Calculated properties

Within DFT (PBEsol), a neutral Co-on-Si antisite in LaCoSi (space group P4/nmm) (24-atom cell) is found to have an average outward displacement of the defect's nearest neighbors of -0.051 Å and a greatest distance moved by any host atom of 0.093 Å.
Within r2SCAN meta-GGA, a neutral vacancy on the Sb sublattice in AsGa6P3Sb2 (space group P1, no. 1) (48-atom host supercell) is found to have an average outward displacement of the defect's nearest neighbors of -0.489 Å and a greatest distance moved by any host atom of 0.684 Å.